DFT results

SiI$_{3}$N(C(CH$_{3}$)(NCH$_{3}$))(CH$_{3}$) adsorbed on Co/Si-terminated CoSi(100) by RPBE//rev-vdW-DF2 (remark: the same calculation in rev-vdW-DF2 missed its lab check; a lower, chelated state may have been missed; some starts fell apart, so it may be short-lived) → adsorption energy (negative if bound) 0.46 eV, formation energy (against CH4(g), NH3(g), SiH4(g), HI(g) and H2(g)) 3.77 eV